First-principles data

We ran RPBE//rev-vdW-DF2 on NO/η2-CuAl(001) (Al/Cu-terminated, b < c < a setting) (cell cross-section 1.23 nm^2) (remark: not checked against measurements) and found that its integral adsorption energy per adsorbate at 0.8 nm⁻² (negative if bound) is -1.79 eV.